formula & space group & case & functional & remark & result \\
\hline
Sr$_{2}$ZrTiO$_{6}$ & #12 & neutral Sr vacancy, 30 atoms/cell & r²SCAN+rVV10 & - & total spin magnetic moment of the cell 2 μ_B; maximum atom-resolved spin moment 0.224 μ_B \\
Cd$_{4}$ZnSe$_{2}$Te$_{3}$ (010) surface & #44 & 6.6 Å thick layer & BEEF-vdW & - & electron affinity χ 4.25 eV \\
AlTe & #12 & 2D form, N = 2 layers & vdW-DF-cx & - & computed E$_{gap}$ 1.79 eV \\
Ag$_{2}$GaS$_{3}$ (010) surface & #9 & 12.0 Å thick layer & r²SCAN-L & doubtful: it includes the strain energy of another functional's geometry & surface formation energy 0.45 J/m^2 \\
GaAl2As3 & P63mc & Ge substituting for As (next to 4 Al), 1 in 24 & hybrid DFT (HSE06) & doubtful: a missing or small moment may come from starting with too little spin, or none & total spin magnetic moment of the cell 0.000 μ_B; maximum atom-resolved spin moment 0.000 μ_B \\
TiRh$_{2}$Al (100) surface & #139 & 4.1 Å thick layer & HISS & - & computed E$_{gap}$ 0.00 eV \\
TaNbPt$_{3}$S$_{2}$Se$_{8}$ & #8 & - & rev-vdW-DF2 & - & enthalpy of formation -0.54 eV atom⁻¹ \\
Cd$_{7}$ZnSe$_{5}$Te$_{3}$ & #6 & - & hybrid DFT (HSE06) & - & computed largest gap near E$_{F}$ 1.315 eV; computed electronic gap between occupied and empty levels 1.315 eV \\
La$_{2}$Ir & #164 & neutral interstitial La, 27 atoms/cell & hybrid DFT (HSE06) & - & near-Fermi-level density of states (DOS, window half-width ≈ 0.4 eV) 0.736 states/eV per atom \\
Ti$_{3}$AlN & #63 & - & hybrid DFT (HSE06) & - & near-Fermi-level density of states (DOS, window half-width ≈ 0.4 eV) 0.427 states/eV per atom; G$_{VRH}$ 118.9 GPa; Hill-averaged Young's modulus 286.7 GPa; isotropic Poisson ratio (VRH) 0.206; polycrystalline P-wave velocity 8.445 km/s; shear sound speed (polycrystalline) 5.141 km/s \\
ZrTiSe2Te2 & Pm & sheet, 2 layers & rVV10 & - & work function φ 5.17 eV \\
Cu$_{5}$Al$_{2}$ (10-11) surface & #166 & 11.5 Å thick layer & DFT-PBEsol & doubtful: a label or description may not fit the structure that was computed & near-Fermi-level density of states (DOS, window half-width ≈ 0.2 eV) 0.327 states/eV per atom \\